DFT results

compound, space group, system, method, remark, "d_min(Ar–O), q = 0 [Å]"
Pb2ZrTiO6, R3m, interstitial Ar, HSE06 hybrid DFT, this charge state isn't settled, 2.47